Calculated properties

According to PBE0-D3(BJ) on r2SCAN+rVV10 geometries, the reaction Si-N + NH3 → Si-NH2 + H-N of one molecule with one Si-N bond in hydrogenated amorphous silicon carbonitride (SiCN:H) with 39% H (modelled as Si36N22C28H54) (at one 1.72 Å bond picked as typical, with the attacked Si bonded to 3 N and 1 C, and the leaving N to 1 H and 2 Si at angles of 118° and 128° to the bond) (remark: the same calculation in r2SCAN+rVV10 missed its lab check on reaction energies; the glass is a bond-switching model; other bonds change too) has a ΔE_rxn (vs. free molecule + empty glass, negative = favourable) of 0.75 eV.
According to r2SCAN-D4//ωB97X-D3(BJ), dissociative electron attachment to gas-phase Ru(C2H4)(CO) producing Ru(CO)⁻ and C2H4 (remark: not checked against measurements; a ground state's spin is unsure) has a thermochemical threshold at 0 K of 0.41 eV.
At the DD-r2SCAN level, Tc(i) in diamond cubic silicon (in its lowest form at each charge) shows a (0/-) charge transition level above the VBM of 0.86 eV, a ∂(ε(0/-1) − E_VBM)/∂P of -7 meV/GPa and a linear pressure coefficient of E_CBM − ε(0/-1) of -10 meV/GPa.
According to optB88-vdW//rev-vdW-DF2, PF2O(ads) → PFO(ads) + F(ads) on the Ru(0001) surface (remark: not checked against measurements) has an energy change of the surface reaction, each species adsorbed on its own of 0.17 eV.
At the PBEsol at r2SCAN's lattice level, N on O's site next to interstitial H in bixbyite In2O3 (Ia-3) (charge 0, C1 symmetry) shows a H···A distance (A = nearest acceptor faced by the defect H, here O) of 1.97 Å and a d(N–H) at the defect of 1.042 Å.
At the binary-encounter-Bethe (BEB) theory on Hartree-Fock orbitals with an ωB97M-V threshold level, gaseous IrCp (name: (cyclopentadienyl)iridium) (remark: not checked against measurements; Hartree-Fock's electronic state may differ from DFT's) shows a 50 eV total electron ionisation (EI) cross-section of 16.9 Å², a 70 eV total electron ionisation (EI) cross-section of 17.6 Å², a 100 eV total electron ionisation (EI) cross-section of 17.0 Å², a 200 eV total electron ionisation (EI) cross-section of 13.5 Å², a 500 eV total electron ionisation (EI) cross-section of 7.91 Å² and a 1000 eV total electron ionisation (EI) cross-section of 4.80 Å².
According to r2SCAN ΔSCF on HSE06 geometries, an O atom (bonded to 1 Al at 1.81 Å and 4 Hf at 2.06 to 2.71 Å; 2.3 Å from the defect's centre; 0.5 Å into the amorphous HfO2 from the interface) at an O vacancy (charge -1; spin moment 1 μB; 1.7 Å into the amorphous HfO2 from the interface) in a stack of amorphous HfO2 on an amorphous Al2O3 substrate (remark: atoms' shifts narrowly missed their lab check; one small model of the interface; the mean of any spin-split line; includes a wider rearrangement of the stack) has an E_B − ⟨E_B⟩ for O 1s (average taken inside the amorphous HfO2 without the defect) of 0.36 eV.
According to r2SCAN+rVV10//rev-vdW-DF2, Ti(CH3) adsorbed at the Al-terminated γ-TiAl(110) surface (remark: the same calculation in rev-vdW-DF2 missed its lab check; the energy of spin polarization is rev-vdW-DF2's; the slab's lower magnetic state isn't used) has a formation energy relative to Ti(s), CH4(g) and H2(g) of 0.40 eV.